DFT results

1. Ti4Mn3Fe (Im-3m): r2SCAN modulus of rigidity (G) 52 GPa, Young's modulus of elasticity 122 GPa